DFT results

hybrid DFT (HSE06) predicts that the (01-11) face of Sr$_3$Mg$_2$Cu$_2$As$_4$ (P-3m1) (terminated by Sr (out of SrAs), with Cu, As (out of SrAs) and As beneath, from the bulk band edges) has a VBM depth below vacuum of 2.21 eV.
DFT (r2SCAN) predicts that the (100) surface of NaAl5Ti2O12 (Pbam) (ending in O over Ti, Al and 2 O, from the bulk band edges) has a VBM depth below vacuum of 8.49 eV.
DFT (r2SCAN) predicts that the (010) surface of CsSO3F (P21/c) (ending in half a plane of O over S, Cs, OF, OF, Cs, S and 4 O, from the bulk band edges) has a VBM depth below vacuum of 7.61 eV.
r2SCAN+U predicts that the (010) face of Mg$_2$NiO$_3$ (Immm) (Mg$_2$NiO$_3$-terminated, with Mg$_2$NiO$_3$ beneath, from the bulk band edges) has a VBM depth below vacuum of 5.08 eV.